formula; theory; result
vertical zirconium disulfide/tungsten sulfoselenide heterostructure of monolayers; r2SCAN+rVV10 with HSE06 band edges; electron barrier from the lower sheet into the upper -0.984 eV
beryllium oxide (0001)A on a disilicon dinitride oxide (100) substrate, fit 4; r2SCAN+rVV10; shortest distance across 1.49 Å
SiGe(001) with an erbium monosilicide overlayer; r2SCAN; interface energy 0.945 J/m²
zirconium silicate (101) (zircon structure) with a rhodium(001) overlayer; r2SCAN+rVV10; spacing 2.03 Å